{"compound": "ZnGe2MoO8", "space_group": "P2", "method": "AFQMC on cohesion (against r2SCAN)", "correction by AFQMC to the cohesive energy [eV per atom]": -0.01}
{"compound": "HfCuAg2", "space_group": "P4", "method": "r2SCAN", "density [g/cm³]": 10.87, "energy above competing phases [meV/atom]": 147, "cohesive energy [eV/atom]": 3.95, "states at Fermi level [per eV per atom]": 0.50}
{"compound": "Ta2NbNiP2S2", "space_group": "R3m", "method": "PBEsol", "magnetic moment [μB/atom]": 0.00}
{"compound": "charge-disproportionated CaFeO3", "method": "HSE06", "calculated least direct gap [eV]": 1.49, "density [g/cm³]": 4.51}
{"compound": "AuIn2Bi", "space_group": "P-3m1", "method": "r2SCAN+rVV10", "bulk modulus [GPa]": 67}
{"compound": "MgSc2WTe6", "space_group": "P-1", "method": "r2SCAN", "volume [Å³/atom]": 28.6}
{"compound": "Zn3O2S", "space_group": "P21", "method": "r2SCAN+rVV10", "volume [Å³/atom]": 14.3}
{"compound": "Mo2Be6C5", "space_group": "R-3m", "method": "r2SCAN", "bulk modulus [GPa]": 261}
{"compound": "Zr(HPO4)F2", "space_group": "P-1", "method": "r2SCAN+rVV10", "calculated band gap [eV]": 5.63}
{"compound": "SrLaYBiSe6", "space_group": "P21/c", "method": "r2SCAN", "calculated band gap [eV]": 1.26}
{"compound": "HfVF6", "space_group": "R-3", "method": "r2SCAN", "formation energy [eV/atom]": -3.69}
{"compound": "YCu5O4", "space_group": "C2/c", "method": "r2SCAN", "magnetic moment [μB/atom]": 0.00}